Calculated properties

Rh(CH3)(PF3)2(a) → Rh(PF3)2(a) + CH3(a) on the rhodium (211) surface; rev-vdW-DF2; Rh-C separation at the saddle point for the dissociating bond 2.30 angstrom; abs(ν_imag) at the TS, rigid slab 298 cm-1; q_ads(TS), net Bader charge -0.31 e; zero-point vibrational energy correction to the forward reaction barrier 0.00 eV
Cl-terminated (-111) surface of monoclinic HfO2 with 9.2 Cl atoms per nm², reaction Hf* + 4 Cl* + 2 HBr(g) → Hf vacancy + HfCl2Br2(g) + 2 HCl(g) at a top Hf atom (originally bonded to 4 O and 3 Cl), 1.31 nm² supercell; HSE06-D3(BJ)//r2SCAN+rVV10 (remark: r2SCAN+rVV10 missed its lab check on which materials etch; includes the strain of a crowded layer; may include a rearrangement of the surface); overall reaction energy, normalised to the number of atoms removed 1.84 eV
reaction CoCp(CO)* → Co(Cp)* + CO* on Co(0001); RPBE//rev-vdW-DF2 (remark: the saddle has no imaginary mode on a rigid slab; the barrier may be far too high, as the path may not begin at the reactant's lowest pose; an earlier saddle may be higher); activation energy from the adsorbed reactant 1.36 eV
t-Hf0.5Zr0.5O2:Ba (P42/nmc) with 3.12% Ba on the cation sublattice and 1.56% charge-compensating V_O on the O sublattice, epitaxially strained to the (111) plane of the polar phase at -3% biaxial strain, in its own lowest-energy orientation, single Zr16Hf15BaO63 SQS; r2SCAN+rVV10 (remark: the tetragonal cell is distorted, and is tetragonal only on average); effective coordination number of oxygen 3.2; mean O bond length 2.128 angstrom
perovskite-structured BaZrO3, (111)-oriented film under -2% biaxial strain, space group P-1, pseudocubic axes with a ≤ b ≤ c, single domain, 0 K, constant strain; GGA-PBEsol (remark: not checked against measurements); ΔD/(ε0 ΔE) normal to the film between E = ±1 MV/cm 48.0; out-of-plane ΔP at 1 MV/cm 4.16 μC/cm2; volumetric energy storage density (ESD) at 1 MV/cm applied across the film thickness 2.07 J/cm³
He + I system (two neutral atoms in free space), state: lowest found, energy reference: free atoms; scalar-relativistic LDA (remark: not checked against measurements); pair interaction energy at an interatomic distance of 1.4 Å 5.724 eV; pair interaction energy at an interatomic distance of 1.5 Å 4.006 eV; pair interaction energy at an interatomic distance of 1.6 Å 2.795 eV; pair interaction energy at an interatomic distance of 1.8 Å 1.330 eV; pair interaction energy at an interatomic distance of 2 Å 0.599 eV; pair interaction energy at an interatomic distance of 2.2 Å 0.243 eV
Al2Ti (space group Cmmm), interstitial Al, with the a axis shorter than b; r²SCAN (remark: not checked against measurements); E_f,eff (300 °C, stoichiometric composition) 3.86 eV
clean InP(110), C atom (in C2H6N; bonded to 3 H and N; one of 2 alike) of the adsorbed product of the step SiMe3(NMe2) → SiMe3* + NMe2*, at a coverage of 0.68/nm²; r2SCAN+rVV10 (remark: the product may have lower forms); shortest C-H bond distance 1.09 angstrom; maximum C–H bond length 1.10 angstrom; bond distance R(C–N) 1.45 angstrom; vertical distance above the highest heavy atom of the adsorbate-free surface 2.6 angstrom
single chlorine atom substituted into the ruthenium lattice 4.4 Å beneath the (10-11) face; r2SCAN+rVV10 on rescaled rev-vdW-DF2 geometries (remark: the same calculation in rev-vdW-DF2 missed its lab check on pure metals); Cl_Ru defect formation energy with chemical potentials fixed by gas-phase HCl minus ½ H2 for Cl and the elemental solid for Ru 4.59 eV
Br_Nb in NbSi2(10-12) (Si-terminated, site depth 3.3 Å), optimized geometry has Br off its nominal site; RPBE on rescaled rev-vdW-DF2 geometries (remark: the same calculation in rev-vdW-DF2 missed its lab check on pure metals; a host atom moved far off its site; metastable, as a structure with a displaced host atom lies over 1 eV lower); Br_Nb defect formation energy with chemical potentials fixed by gas-phase HBr minus ½ H2 for Br and the elemental solid for Nb 5.88 eV
amorphous Al2O3 surface with an OH density of 7.2 nm⁻², reaction SiMe3(NMe2) → SiMe3* + NMe2* (SiMe3(NMe2) = (dimethylamino)trimethylsilane), in-plane cell area 1.11 nm², pressure of the gas 10 Pa; transition-state theory on optB88-vdW//r2SCAN+rVV10 (remark: r2SCAN+rVV10 missed its lab check on sticking probabilities; one patch of a glass that a learned potential made; the slab has a lower form; with estimated vibrations); lg(k/s⁻¹) for the reaction starting from the adsorbed state, 250 °C 0.4
clean Cu(111) surface, reaction Ru(EtCp)2 → C14H17Ru* + H* (by C-H scission; Ru(EtCp)2 = bis(ethylcyclopentadienyl)ruthenium) at a full inhibitor layer of 3-hexyne (bound by hexyne → C6H9* + ½ H2; 2.7 per nm²), in-plane cell area 1.48 nm², pressure of the gas 10 Pa; transition-state theory on r2SCAN+rVV10 (remark: not checked against measurements; an unconfirmed saddle; assumes that the H is carried off; the inhibitors move aside, over an unknown barrier; with estimated vibrations); log10 of net reaction events per site per second at 150 °C, disregarding competing reactions -12.4; log10 of net reaction events per site per second at 250 °C, disregarding competing reactions -10.1; log10 of net reaction events per site per second at 350 °C, disregarding competing reactions -8.6
bcc strontium, at the r2SCAN equilibrium geometry; PBEsol + Boltzmann transport with a constant mean free path (remark: not checked against measurements); Δρ⊥/ρ0 (orbital, averaged over three axes, Bλ = 100 T·nm) 4.0 %; Δρ⊥/ρ0 (orbital, averaged over three axes, Bλ = 1000 T·nm) 94 %; longitudinal orbital MR (three-axis average, field × mean free path = 100 T nm) 3.1 %; longitudinal orbital MR (three-axis average, field × mean free path = 1000 T nm) 78 %
alpha-quartz silicon(IV) oxide (space group P3221), complex formed by interstitial H and interstitial F, charge state 0; r²SCAN; Bader partial charge q on one silicon atom lying 0.6 Å from the defect center 3.24 e; Bader partial charge q on one oxygen atom lying 1.3 Å from the defect center -1.61 e; Bader partial charge q on one oxygen atom lying 1.7 Å from the defect center -1.61 e; Bader partial charge q on one oxygen atom lying 1.8 Å from the defect center -1.50 e; Bader partial charge q on one oxygen atom lying 1.9 Å from the defect center -1.61 e; Bader partial charge q on one silicon atom lying 3.3 Å from the defect center 3.22 e
substitutional Nb at the W site in a freestanding 2H-WS2 monolayer under a tensile biaxial strain of 2%; HSE (remark: such values missed their lab check); (0/1+) level relative to the valence band maximum -0.26 eV; (0/1+) level's depth below the conduction band minimum 2.13 eV; ε(+1/0) − E_vac -6.28 eV; (1−/0) level relative to the valence band maximum 0.60 eV; (1−/0) level's depth below the conduction band minimum 1.27 eV; ε(0/-1) − E_vac -5.42 eV
shorted thin-film capacitor of wurtzite-structured Al0.67Sc0.33N(0001) with Ta-terminated TaC(111) as top and bottom electrodes, 8 cation layers thick, ordered alloy with minority cations in zigzag chains, rock-salt TaC strained to match the film, abrupt interfaces, single domain; HSE06 band edges on the r2SCAN+rVV10 line-up (remark: this method missed its lab check; carriers spilled into the film in r2SCAN+rVV10, so barriers and fields reflect a pinned band edge, not the interface); Schottky barrier for electrons ΦBn (P away from the contact) 1.22 eV; φBn at the interface where P points from the film into the electrode -0.02 eV; hole injection barrier at the electrode from which the polarization points away 2.61 eV; hole barrier Φh at the interface with positive bound polarization charge 3.85 eV
Si(CH3)3(N(CH3)2) adsorbed on Mo(110); rev-vdW-DF2; minimum adsorbate–surface N–Mo distance 2.43 angstrom; C–N bond length in the adsorbate 1.49 angstrom; N–Si bond length in the adsorbate 1.84 angstrom; longest Si–C bond in the adsorbed species 1.89 angstrom
Cl_O in a-Ga2O3, O site with O–Ga bonds of 1.81, 1.89 and 1.90 Å before defect formation, εF at the CBM, μ = ½E(Cl2) and ½E(O2); HSE (remark: a learned potential made the glass; not checked against measurements; one site in one model; the ion has left its site, so it's more like an interstitial near a neutral vacancy); energy required to form the defect in charge state -1 2.82 eV
low-density a-InGaZnO4 model with ρ = 5.53 g·cm⁻³, O atom (bonded to 1 In, 1 Ga and 2 Zn at 1.85 to 2.55 Å), pristine structure from quench run 1; HSE06 on r2SCAN geometries (remark: such values missed their lab check; a learned potential made the glass; the sign means little, as η is near 1); ¹⁷O quadrupolar coupling constant C_Q 2.04 MHz
amorphous oxide with a metal composition of In:Ga:Zn = 2:1:1, Ga atom (bonded to 5 O; 3.83 Å from the defect) at an O vacancy holding two H (charge 0; as two H on metals; the missing O was bonded to 1 In, 1 Ga and 2 Zn; nearest metals In at 1.9 Å, Ga at 2.0 Å, Zn at 2.1 Å, Zn at 2.2 Å and Zn at 3.6 Å); r²SCAN (remark: such values missed their lab check; a learned potential made the glass); ⁷¹Ga C_Q -14.5 MHz; quadrupolar asymmetry parameter ηQ 0.85
otherwise H-covered Si(110), reaction SiH2Cl2(g) → SiH2Cl* + Cl* (dissociative adsorption) at two bonded surface atoms (bare Si and bare Si), 1.25 nm² cell; HSE06-D3(BJ)//r2SCAN+rVV10 with a CCSD(T) cluster correction (remark: not checked against measurements); energy of adsorption before reaction, with negative values for bound states -0.39 eV; ΔE_rxn from the separated reactants to the product -2.35 eV
cubic boron monoarsenide (space group F-43m), H on the As site, growth conditions chosen to minimise the dopant's formation energy, chemical potentials of -0.71 eV (H) and 0 eV (As) referenced to the elements; r2SCAN with HSE06 band edges (remark: not checked against measurements); formation energy at the VBM for charge state -1 6.09 eV; formation energy at the VBM for charge state -2 8.50 eV
Ge-doped In2O3 (Ia-3, 9.5×10²⁰ cm⁻³, 3.12% of In sites substituted), periodic neutral impurity centers of point group -3, first coordination shell of 6 O, pristine r2SCAN lattice vectors, non-SOC calculation; LAK on r2SCAN geometries (remark: not checked against measurements; another form is close in energy, and other methods may prefer it); EF relative to the CB edge (undoped host, rigid bands, equal number of added electrons) 1.172 eV; DOS at the Fermi level in the rigid-band approximation (undoped host, same electron density) 1.6e+21 per eV per cm³
aqueous conversion of [TiOCl2(OH)(H2O)2]⁻ (distorted octahedral, singlet) to [TiOCl2(OH)(H2O)]⁻ (square pyramidal, singlet), balanced with H2O(l); ωB97M-V/SMD//B3LYP-D4 with no outer waters (remark: not checked against measurements); change in standard Gibbs free energy at 25 °C -2.3 kJ mol⁻¹
P + Rh system (two neutral atoms in free space), state: lowest found, energy reference: free atoms; scalar-relativistic r2SCAN (remark: not checked against measurements); pair interaction energy at an interatomic distance of 1.8 Å -2.518 eV; pair interaction energy at an interatomic distance of 2 Å -3.126 eV
oxygen vacancy near the a-HfO2/a-InGaZn4O7 interface, 0.2 Å into the amorphous HfO2 from interface 1, total charge 0, reaction: the O vacancy + H2 → 2 H on its cations; HISS (remark: one path at one site in one model; more than one step, with one saddle converged; not checked against measurements); Ea,fwd 0.48 eV; reverse reaction barrier 2.23 eV
wurtzite aluminium nitride (space group P63mc), interstitial P, charge state -1; HSE06 (partly with r2SCAN force constants) + T-matrix (remark: not checked against measurements; the defect's scattering is probably a little low; a weak resonance can come from the cell's size); ν_res for phonon scattering 2.9 THz
surface reaction NiCl2* + H* ⟶ NiCl* + HCl* on the Al/Ni-terminated NiAl(110) slab; harmonic transition-state theory on optB88-vdW//rev-vdW-DF2 (remark: the same calculation in rev-vdW-DF2 missed its lab check on barriers); log10 of the site-normalized forward rate constant in s⁻¹ at unit coverages, 200 °C -1.3; log10 of the site-normalized forward rate constant in s⁻¹ at unit coverages, 300 °C 1.4; log10 of the site-normalized forward rate constant in s⁻¹ at unit coverages, 400 °C 3.3; log10 of the site-normalized backward rate constant in s⁻¹ at unit coverages, 300 °C 10.8
wurtzite gallium mononitride, N vacancy, charge +2, spin 1/2, about C3v symmetry, nucleus: Ga with 3 N at 1.88 Å, 3.58 Å from the atom with the most spin; DD-PBE0 on HSE06 geometries (remark: this charge is never the stable one; rough, as it's sensitive to the k-mesh; the isotropic part lacks core polarization); ⁶⁹Ga isotropic hyperfine coupling -10.6 MHz; ⁶⁹Ga anisotropic hyperfine parameter b (A∥ = a + 2b) 18.2 MHz
[Co(C2H3N4)(H2O)5]⁺ cation in water, octahedral, quartet, ligand bound by 1 ring N; ligand, in any protonation state: 3-amino-1,2,4-triazole; B3LYP-D4/C-PCM with no outer waters; highest vibrational wavenumber in the harmonic approximation 3828 cm-1
β-Si3N4(0001) with 6.0 NH2 and 6.0 NH per nm², etch step (*N)2(*NH)SiF + HF(g) + H2O(g) → (*N)(*NH)SiF2 + *NH + H2O(g) (HF breaking the Si-N back bond (to *N), with H2O as the proton's relay), 1.50 nm² cell; r2SCAN+rVV10 (remark: the saddle covers only a later part of the step); Bader charge of the reacting Si atom at the transition state 3.28 e; Bader charge of the reacting N atom at the transition state -2.04 e; Bader charge of the reacting F atom at the transition state -0.88 e; Bader charge of the reacting O atom at the transition state -1.21 e
layered hexagonal (held flat) AlN with B on 12.5% of the cation sites and Y on 12.5% of the cation sites, stress-free, one quasi-random Al36B6Y6N48 cell; HSE06 on r2SCAN+rVV10 geometries (remark: this method missed its lab check); calculated band gap (counting any defect levels) 3.5 eV